CsK$_2$Bi (space group Fm$\bar{3}$m) by HSE06 hybrid DFT => computed smallest direct gap 0.929 eV
AlGa$_2$PAs$_2$ (space group I$\bar{4}$m2), uniaxial strain ∥ [100]: +3% by GFN1-xTB (tight binding) => energy relative to the unstrained cell 5.014 meV/atom, uniaxial stress, positive in tension 2.315 GPa
MoV (space group Pm$\bar{3}$m) by DFT (PBEsol) => volume 14 Å³ per atom
Sr$_4$Zn$_3$HgAs$_4$ (space group P1) by HSE06 hybrid DFT => volume 26 Å³ per atom
BeCd2ZnTe4 (space group R3m), +3% biaxial strain in the (0001) plane by r2SCAN meta-GGA => energy relative to the unstrained cell 13.19 meV/atom, mean in-plane stress, positive in tension 2.231 GPa
TiTe$_3$ (space group P2$_1$/m), at a pressure of 2 GPa by r²SCAN+D3(BJ) => computed band gap 0.0 eV
SrTe$_3$ (space group P4/mbm) by WC => volume 31 Å³ per atom
Ni$_2$InSn (space group P$\bar{6}$m2) by HSE06 hybrid DFT => density of states within about 0.4 eV of the Fermi level 0.386 states/eV per atom, highest zone-centre vibration of the computed cell 241.3 cm⁻¹